Q: What does r2SCAN on PBEsol geometries give for disorder due to antisite defects in Al2Ti (Cmmm) (S = -0.01, where S = 1 is full order and S = 0 a random alloy, magnetic moments started ferromagnetic) (remark: this functional tends to overestimate metals' moments; relaxed without spin)?
A: The electronic density of states at the Fermi energy, N(E_F) is 0.63 states/(eV atom) and the excess energy per atom over the defect-free crystal is 0.228 eV atom⁻¹.

Task: estimate the r2SCAN meta-GGA result for P on Ge's site in α-quartz GeO2 (P3121) (net spin 1 μB at charge 0 and 0 μB at charge -1) (remark: one charge is never the lowest (negative U)).
Answer: offset ΔQ of the potential energy curve minima for charge states 0 and -1 3.66 amu^½ Å and maximum displacement of any atom between the q = 0 and q = -1 geometries 0.30 Å

Task: estimate the r2SCAN+rVV10 result for polar orthorhombic (Pca21) HfO2 with Sc on 3.12% of the cation sites and P on 3.12% of the cation sites (stress-free, Hf30ScPO64 SQS supercell, one configuration).
Answer: volume/cation 33.18 Å³ and average anion off-centring along the polar direction, relative to the fluorite sites 0.258 Å

Q: What does DFT (PBEsol) give for La-doped polar orthorhombic ZrO2 (Pca2₁) with La on 12.5% of cation sites and charge-compensating vacancies on 3.12% of O sites (in-plane cell vectors of the polar phase's (111) plane scaled by 0% biaxial strain, own orientation of lowest energy, one special quasi-random Zr28La4O62 cell) (remark: not checked against measurements; the best-oriented polar phase is strongly distorted)?
A: The theoretical VBM–CBM gap (counting any defect levels) is 3.57 eV.

Q: What does RPBE//r2SCAN+rVV10 give for the reaction NH3(g) + C2H5* → NH2* + C2H6(g) (exchange with a surface group; the molecule's H atom bonds to the surface group's C atom, and the rest of the molecule stays on the surface) at a surface In atom on otherwise adsorbate-free InN(11-20) surface (N-H at a neighbouring site, 1.40 nm² periodic surface cell) (remark: not checked against measurements; the barrier may be largely the molecule's release from another site; the path ends above the lowest product, and the step's own rise may be far lower)?
A: The ΔE‡_overall, largest rise from any state to a subsequent one, desorption step included is 1.72 eV.

Q: What does r2SCAN ΔSCF give for a Ga atom (with a share of the trapped electrons; neighbours O at 1.89, 1.93 and 1.94 Å; nearest metal Zn at 2.36 Å; 2.61 Å from the defect) at interstitial H (charge -1; as a hydroxyl; nearest metals Zn at 2.4 Å, Ga at 2.4 Å, Ga at 2.6 Å, Ga at 2.8 Å and Zn at 3.1 Å) in amorphous In-Ga-Zn oxide (In:Ga:Zn = 1:3:6) (remark: not checked against measurements; a learned potential made the glass; metals trap two of the electrons, and in HSE06 such forms are almost never as stable as charge +1; without the cell's charged background, about 0.2 eV higher per unit of positive charge)?
A: The Ga 2p core-level binding energy shift relative to the Ga average in the defect-free film is -0.57 eV.

Task: estimate the PBEsol on HSE06 geometries result for substitutional palladium on the aluminum site in α-Al2O3 (R-3c) (charge 0, spin 1/2, about C1 symmetry, nucleus: O with 3 Al at 1.82 to 1.96 Å and 1 Pd at 2.14 Å, 2.14 Å from the atom with the most spin).
Answer: ¹⁷O Fermi contact term -67.7 MHz, anisotropic part b of the ¹⁷O hyperfine interaction (A∥ = a_iso + 2b) -26.0 MHz, nuclear quadrupole coupling constant of ¹⁷O 2.18 MHz and Voronoi spin population of the atom 0.156 electrons

Task: estimate the r2SCAN with semicore states result for an O atom (bonded to 2 Ga and 1 Zn at 1.82 to 2.12 Å) in gallium zinc oxide (amorphous, 2 Ga per 1 Zn) (quenched sample no. 5, free of defects) (remark: such values missed their lab check; a learned potential made the glass; the sign means little, as η is near 1).
Answer: C_Q(¹⁷O) 4.73 MHz

Task: estimate the LAK ΔSCF on r2SCAN geometries result for an In atom (with a share of the trapped electrons; neighbours O at 2.10, 2.16 and 2.29 Å; nearest metal In at 2.99 Å; 2.49 Å from the defect) at interstitial H (charge -1; as a hydroxyl; nearest metals In at 2.5 Å, In at 2.6 Å, Ga at 2.6 Å, In at 2.6 Å and In at 2.8 Å) in amorphous In-Ga-Zn-O (In:Ga:Zn = 3:2:1) (remark: not checked against measurements; a learned potential made the glass; it may ionize in a larger cell; metals trap two of the electrons, and in HSE06 such forms are almost never as stable as charge +1; without the cell's charged background, about 0.2 eV higher per unit of positive charge).
Answer: In 3d core-level binding energy shift relative to the In average in the defect-free film -0.39 eV

Task: estimate the r2SCAN meta-GGA result for an O atom (bonded to 3 Ga; 3.90 Å from the defect) at interstitial H (charge -1; as a hydroxyl; nearest metals Ga at 2.3 Å, Ga at 2.5 Å, Ga at 2.7 Å, Ga at 2.8 Å and Ga at 3.0 Å) in amorphous Ga2O3 (remark: such values missed their lab check; a learned potential made the glass; metals trap two of the electrons; includes a lasting rearrangement of the glass).
Answer: C_Q(¹⁷O) 5.64 MHz and EFG asymmetry parameter η 0.32

Task: estimate the optB88-vdW//rev-vdW-DF2 result for the surface reaction H2O2_ads → OOH_ads + H_ads on Rh(111) with 3.0 × 10¹⁴ cm⁻² of preadsorbed PF3 (surface cell area 1.01 nm²) (remark: not checked against measurements; an adsorbed state may be short-lived).
Answer: ΔE_r (each adsorbed species calculated separately) -0.19 eV

Task: estimate the r2SCAN with HSE06 band edges result for Ni on Si's site in ZrSiO4 (I41/amd) (remark: a charge may not be stable; a lower state may be missing; the carriers may be the host's own; this method missed its lab check).
Answer: highest thermodynamically stable charge state 2 e

Task: estimate the HSE06 hybrid DFT result for an O atom (bonded to 2 Si at 1.61 to 1.62 Å with an angle of 130°; 4.6 Å from the defect's centre; 1.6 Å into the amorphous SiO2 from the interface) at an O vacancy (charge 0; 0.2 Å into the amorphous SiO2 from the interface) in a stack of SiO2/Si3N4 stack (remark: one small model of the interface).
Answer: net charge on O from ground-state IAO population analysis -0.91 e

Q: What does r2SCAN+rVV10 give for a shorted capacitor of wurtzite Zn0.67Mg0.33O (0001) between Ta(110) electrodes (8 cation planes thick, ordered alloy with zigzag chains of the rarer cation, bcc Ta strained to fit the film, single domain, at the interface that the polarization points away from) (remark: not checked against measurements; an interface reacted)?
A: The number of contacts per unit area between film O and electrode Ta atoms is 29.4 per nm², the shortest distance from a film oxygen atom to an electrode tantalum atom is 2.00 Å, the mean contact distance between the film's oxygen and the electrode's tantalum atoms is 2.14 Å, the number of contacts per unit area between film Zn and electrode Ta atoms is 23.3 per nm², the shortest distance from a film zinc atom to an electrode tantalum atom is 2.60 Å and the mean contact distance between the film's zinc and the electrode's tantalum atoms is 3.00 Å.

Task: estimate the LC-ωPBE-D3(BJ)/SMD//B3LYP-D4 result for the solution-phase Si-Si bond oxidation of SiH(SiH3)2-SiH3 (Si cluster model, oxidizer: H2O2, solvent: water) (1 M etchant, +2 explicit H2O, multi-step oxidation) (remark: this method missed its lab check).
Answer: Δ‡G at 25 °C (greatest increase from the reactants or any preceding local minimum) 147.9 kJ mol⁻¹ and log10(k_Eyring/s⁻¹) per bond at 25 °C with 1 mol/L etchant -13.1

Q: What does r2SCAN on HSE06 geometries give for a pair made of substitutional magnesium on the boron site and substitutional magnesium on the boron site in zincblende BN (charge -1, spin 1/2, about C2v symmetry, nucleus: B with 4 N at 1.46 to 1.60 Å, 1.46 Å from the atom with the most spin, mean of 2 alike) (remark: in a test radical the isotropic part was over 25% off the all-electron value)?
A: The isotropic ¹¹B hyperfine coupling constant is -19.9 MHz and the b(¹¹B) (A∥ = a + 2b) is 1.83 MHz.

Q: What does rev-vdW-DF2 give for solid In(C9H16NO2)3 (C9H16NO2 has SMILES CCOCCN=C(C)C=C(C)[O-]) (hypothetical molecular crystal built by substitution into the Ga analogue's structure, P21/c, 4 f.u. per primitive cell) (remark: this method missed its lab check on differences between like compounds; this functional's sublimation energies depend on the pseudopotentials)?
A: The ΔE_sub (static, no vibrations) is 171.7 kJ mol⁻¹, the heat of sublimation at 298 K (approximated as static energy − 2RT) is 166.8 kJ mol⁻¹, the cohesive energy of the crystal relative to unrelaxed molecules is 186.1 kJ mol⁻¹ and the negative of the intramolecular strain energy in the crystal is -14.4 kJ mol⁻¹.

Q: What does r2SCAN with semicore states give for an O atom (bonded to 2 In and 1 Ga at 1.83 to 2.15 Å) in amorphous In-Ga-Zn-O (In:Ga:Zn = 1:4:1) (quenched sample no. 8, free of defects) (remark: such values missed their lab check; a learned potential made the glass)?
A: The C_Q(¹⁷O) is 4.84 MHz.

Q: What does PBEsol + harmonic transition-state theory on rescaled r2SCAN geometries and vibrations give for a single O atom inserted into amorphous Ir45Ta55 (average over structural realizations, tunnelling omitted) (remark: not checked against measurements; the glass itself settled at a site, which makes this unsure; a most stable site has a host atom moved to another place, and a lower one may have been missed; a site's energy may be too low, if the glass itself settled; for H in metallic glasses such barriers are mostly above the measured ones; a learned potential made the glass; may be off by several orders of magnitude)?
A: The log10 diffusivity (m²/s, 25 °C) is -41.3, the log10 diffusivity (m²/s, 100 °C) is -34.3 and the log10 diffusivity (m²/s, 400 °C) is -22.0.

Task: estimate the HSE06 hybrid DFT result for Mg on Zr's site next to interstitial H in monoclinic ZrO2 (P21/c) (charge 0, spin 1/2, about C1 symmetry, nucleus: O with 1 H at 1.74 Å, 2 Zr at 2.07 to 2.12 Å and 1 Mg at 2.11 Å, 2.7 Å from the atom with the most spin) (remark: this charge is never the stable one).
Answer: ¹⁷O Fermi contact term -8.09 MHz, anisotropic part b of the ¹⁷O hyperfine interaction (A∥ = a_iso + 2b) -5.95 MHz, nuclear quadrupole coupling constant of ¹⁷O 0.95 MHz, EFG asymmetry parameter η 0.70, Voronoi spin population of the atom 0.033 electrons and local s-channel spin population (PAW-sphere projection) 0.001 electrons

Q: What does HSE06 ΔSCF on r2SCAN+rVV10 geometries give for an O atom (bonded to H and O, and to Si of the surface) of intact adsorbed H2O2 on clean p(2×2)-reconstructed Si0.5Ge0.5(100) surface with asymmetric dimers (at a coverage of 0.82/nm²) (remark: one random arrangement of the alloy; at best metastable, as a reacted form is lower; less sure, as electrons probably drifted into a level that the hole pulls down)?
A: The O 1s core-level binding energy (CLBE, from the surface's pre-adsorption vacuum level, aligned to one measured peak) is 539.64 eV.

Q: What does DFT (PBEsol) give for the band of the N-H stretch of NH bonded to Hf and N (one mode per cell) at the reacting site after the step N-HfCl3* + N2H4 → N-HfCl2(NHNH2)* + HCl (earlier: HfCl4 binds at N-H and loses Cl as HCl) on β-Si3N4(0001) with 6.0 NH2 and 6.0 NH per nm² (1.5 nm² cell) (remark: not checked against measurements; the product may have lower forms)?
A: The infrared intensity per cell for polarization perpendicular to the surface is 0.3 km/mol.

Q: What does r2SCAN meta-GGA give for an O atom (neighbours Ga at 1.84 Å (which has 4 O), Zn at 2.04 Å (3 O), Zn at 2.06 Å (4 O), Zn at 2.10 Å (5 O); 2.65 Å from the defect) at an O vacancy (charge 0; the missing O was bonded to 1 Ga and 2 Zn; nearest metals Ga at 1.5 Å, Zn at 1.6 Å, Zn at 2.5 Å, Ga at 3.2 Å and Ga at 3.5 Å) in gallium zinc oxide (amorphous, 5 Ga per 1 Zn) (remark: such values missed their lab check; a learned potential made the glass)?
A: The C_Q(¹⁷O) is -4.40 MHz and the EFG asymmetry parameter η is 0.11.

Q: What does r2SCAN+rVV10 give for an MIM capacitor of t-phase (P42/nmc) ZrO2 (100) with its N-terminated TiN(111) top and bottom electrodes shorted (film of 8 cation layers held to the polar phase's cell, pseudocubic indexing, 4-fold axis in-plane and aligned with the polar phase's long axis, rock-salt (B1) TiN in-plane strained to the film, abrupt, single domain) (remark: not checked against measurements; an electrode reconstructed; an electrode reconstructed in the reference capacitor)?
A: The total energy referenced to the corresponding polar-phase capacitor is 106 meV per formula unit and the interfacial and field component of the energy relative to the capacitor with a polar film is 0.70 J/m2.